Calculated properties

SiGe₃O₈ (C2) was studied in PET-MAD-S 1.6 (machine-learned potential), where its mean atomic volume equals 14.6 Å³/atom.

Pb₃ZrTi₂O₉ (Cmmm) (under 6 GPa) was studied in r2SCAN+rVV10, where its mean atomic volume equals 12.5 Å³/atom.

CdP2SnS6 (R-3) (R-3 order with 100% unlike pairs) was studied in rev-vdW-DF2, where its mean atomic volume equals 23.2 Å³/atom.

Ge₂BiSb₃Te₈ (C222) was studied in optB88-vdW, where its mean atomic volume equals 33.5 Å³/atom.